formula & symmetry & case & functional & result \\
\hline
tetragonal SnHfTe4 & No. 82 & under biaxial strain of -2.4% in the (001) plane & PBE & atomic volume 39.9 Å3/atom \\
orthorhombic TiSi (titanium monosilicide) & No. 65 & under biaxial strain of +1% in the (100) plane & r²SCAN & atomic volume 14.6 Å3/atom \\
trigonal Cs3SbAsCl9 & No. 156 & - & PET-OMat-S (machine-learned potential) & Hill-averaged shear modulus GH 5.36 GPa; Young's modulus E in the Hill approximation 13.60 GPa; C11 16.34 GPa; C12 5.88 GPa; C13 6.15 GPa; C33 18.90 GPa \\
cubic FeLaS3 & No. 221 & - & PBE & average DOS within approximately ±0.2 eV of the Fermi level 0.768 states/eV per atom; spin polarization near the Fermi level -69.45 %; largest atomic spin magnetic moment 2.360 μ_B \\